First-principles data

| Formula | Space group | Case | Theory | γ_avg [J/m^2] | Mean tensile surface stress τ (in-plane average) [N/m] |
|---|---|---|---|---|---|
| Hf5S8 | No. 166 | (0001) surface, top layer Hf, then 4 S and, on the other side, top layer 4 S, then 4 Hf | r2SCAN meta-GGA | 0.60 | -0.7 |
| Sr2Ag2SbP | P-6m2 | (0001) surface, ending in half a plane of Sr over AgSb and, on the other side, ending in half a plane of Sr over AgP | r2SCAN+rVV10 | 1.03 | 0.0 |
| anti-Th3P4-type Bi3La4 | - | (100) surface, top layer Bi, then 2 La and, on the other side, top layer 2 La, then 2 Bi | r2SCAN+rVV10 | 0.93 | 0.2 |
| C2Nb3Sn2V | No. 156 | (0001) surface, top layer V, then C and, on the other side, top layer Sn, then Nb, C, Nb, Sn and Nb | r2SCAN meta-GGA | 1.73 | 2.5 |